crystal & case & functional & remark & E_des(etch product) [eV] \\
\hline
fluorinated α-Al2O3(0001) with 10.2×10¹⁴ F/cm² & reaction Al(acnac)3* → Al vacancy + Al(acnac)3(g) (acnac = 4-iminopent-2-en-2-olate) at a top Al atom (originally bonded to 3 F and 3 O), rebuilt surface structure, A_cell = 1.37 nm² & HSE06-D3(BJ)//r2SCAN+rVV10 & not checked against measurements; a state may be metastable; crowded by its periodic images; the surface has many rebuilt forms, and lower ones may exist & 6.58 \\